DFT results

optB88-vdW gives Sc2TeS (R-3m, No. 166) a volume of 21.3 Å³/atom.
PET-OMat-S (machine-learned potential) gives Ti5HfSb2 (P-4m2) a volume of 18.4 Å³/atom.
PBEsol predicts that RbPCl3F (P1, No. 1) (cell parameters taken from RbAsCl3F) has a mean distance to the nearest neighbour of 2.227 Å and a mean distance from the P site to its first shell of neighbours of 1.599 Å.
PET-OMAD-S (machine-learned potential) gives ScTiSnN (P-3m1) a volume of 15.2 Å³/atom.
SCAN gives Mg2ZrO4 (C2/m, No. 12) a hole mass (harmonic mean over directions) of 0.990 m_e.
HSE06 predicts that CdHgZn2Se4 (P3m1, No. 156) has a calculated band gap of 1.06 eV.
r²SCAN gives Y4AsBiSb2 (Cmmm) (-3.6% biaxial strain in the (001) plane) a lowest optical phonon at the zone centre (negative if imaginary) of 66.58 cm⁻¹.
LDA gives Zr2MoPt (Fm-3m) a volume of 17.5 Å³/atom.